DFT-r2SCAN predicts that tetragonal Ga2Pt9W (P4/mmm) has a mean atoms-in-molecules (AIM) basin volume for W of 12.3 Å³, a mean atoms-in-molecules (AIM) basin volume for Pt of 16.4 Å³ and a mean atoms-in-molecules (AIM) basin volume for Ga of 10.7 Å³.
DFT-r2SCAN predicts that trigonal C2Ca2Rh (P-3m1) has a mean atoms-in-molecules (AIM) basin volume for Ca of 14.7 Å³, a mean atoms-in-molecules (AIM) basin volume for Rh of 29.3 Å³ and a mean atoms-in-molecules (AIM) basin volume for C of 16.3 Å³.
r2SCAN+rVV10 gives orthorhombic Cl2FrH (Immm) a mean atoms-in-molecules (AIM) basin volume for Fr of 43.1 Å³, a mean atoms-in-molecules (AIM) basin volume for H of 2.7 Å³ and a mean atoms-in-molecules (AIM) basin volume for Cl of 36.6 Å³.
DFT-r2SCAN predicts that Zr6RuZn (I4/mmm) has a mean atoms-in-molecules (AIM) basin volume for Zr of 19.6 Å³, a mean atoms-in-molecules (AIM) basin volume for Ru of 25.5 Å³ and a mean atoms-in-molecules (AIM) basin volume for Zn of 19.1 Å³.
DFT-r2SCAN gives orthorhombic Pd2ScSn2Ta (Pmn2_1) a mean atoms-in-molecules (AIM) basin volume for Sc of 11.7 Å³, a mean atoms-in-molecules (AIM) basin volume for Ta of 16.9 Å³, a mean atoms-in-molecules (AIM) basin volume for Pd of 22.9 Å³ and a mean atoms-in-molecules (AIM) basin volume for Sn of 24.5 Å³.
DFT-r2SCAN gives Zr4IrGa (P4/mcc) a mean atoms-in-molecules (AIM) basin volume for Zr of 18.6 Å³, a mean atoms-in-molecules (AIM) basin volume for Ir of 25.4 Å³ and a mean atoms-in-molecules (AIM) basin volume for Ga of 23.3 Å³.
DFT-r2SCAN predicts that tetragonal CuMgP4Sn2 (I-4) has a mean atoms-in-molecules (AIM) basin volume for Mg of 6.8 Å³, a mean atoms-in-molecules (AIM) basin volume for Cu of 14.7 Å³, a mean atoms-in-molecules (AIM) basin volume for Sn of 22.5 Å³ and a mean atoms-in-molecules (AIM) basin volume for P of 29.4 Å³.
DFT-r2SCAN predicts that ScHf3 (Pmm2) has a mean atoms-in-molecules (AIM) basin volume for Sc of 13.2 Å³ and a mean atoms-in-molecules (AIM) basin volume for Hf of 25.8 Å³.